As2 Cs3 (No. 15) was studied in r2SCAN+rVV10, where its plasma frequency equals 0.82 eV, its rms Fermi velocity equals 1.56 ×10⁵ m/s, its resistivity times mean free path equals 121 ×10⁻¹⁶ Ω m², its lowest plasma frequency equals 0.64 eV, its highest plasma frequency equals 1.08 eV and its resistivity times mean free path along best axis equals 76.7 ×10⁻¹⁶ Ω m².
TiNb3C4 (Cmmm) was studied in r²SCAN, where its plasma frequency equals 6.29 eV, its rms Fermi velocity equals 7.06 ×10⁵ m/s, its resistivity times mean free path equals 9.13 ×10⁻¹⁶ Ω m², its lowest plasma frequency equals 6.21 eV, its highest plasma frequency equals 6.35 eV and its resistivity times mean free path along best axis equals 8.95 ×10⁻¹⁶ Ω m².